First-principles data

| formula | case | functional | remark | result |
|---|---|---|---|---|
| amorphous TiSi2O6 | one N2 molecule, at one cell's bottleneck, in a ring of 1 Ti, 7 Si and 8 O atoms, centred 1.7 Å from the nearest atom of the undisturbed glass, closest contact N to O 2.64 Å | PBE0-D3(BJ) on r²SCAN+rVV10 geometries | not checked against measurements; a learned potential made the glass | barrier to permeation (highest point of the easiest path through the glass, relative to the free gas) 1.09 eV; barrier to diffusion (highest point of the easiest path through the glass, relative to the lowest site) 1.31 eV |
| Y2Si2O7 with an amorphous structure | one Ne atom, at one cell's bottleneck, in a ring of 2 Y, 2 Si and 4 O atoms, centred 1.51 Å from the nearest atom of the undisturbed glass, closest contact Ne to O 2.22 Å | r²SCAN+rVV10 | not checked against measurements; a learned potential made the glass; bonds of the glass change | barrier to permeation (highest point of the easiest path through the glass, relative to the free gas) 1.93 eV; barrier to diffusion (highest point of the easiest path through the glass, relative to the lowest site) 1.96 eV; zero-point correction to the barrier to permeation 0.04 eV |